formula, system, theory, remark, result
clean Cu(111), "HfCl4 adsorbed on a full inhibitor layer of butylphosphonic acid (bound by BuPO3H2 → PC4H10O3* + ½ H2; 5.4 per nm²), 1.48 nm² slab cell, gas phase at 10 Pa", transition-state theory on r2SCAN+rVV10, not checked against measurements; with estimated vibrations, "log10 of the equilibrium fractional coverage of the molecular (non-dissociated) precursor state at 250 °C, ignoring its reactions -10.4"
decomposition of chemisorbed or physisorbed SiF3N(CH3)2 to surface-bound SiF2N(CH3)2 and F on Ni/Si-terminated NiSi(111), -, harmonic transition-state theory on r2SCAN+rVV10//rev-vdW-DF2, the same calculation in rev-vdW-DF2 missed its lab check on barriers; the saddle is mainly another motion than the bond's breaking, "decadic logarithm of the forward rate coefficient in s⁻¹ at 200 °C 6.0; decadic logarithm of the forward rate coefficient in s⁻¹ at 300 °C 7.0; decadic logarithm of the forward rate coefficient in s⁻¹ at 400 °C 7.7; common logarithm of the rate constant of the back reaction in s⁻¹ per site, at 300 °C and unit coverages -4.7; log10 γ at 300 °C, γ = reaction probability per gas-surface collision -3.9"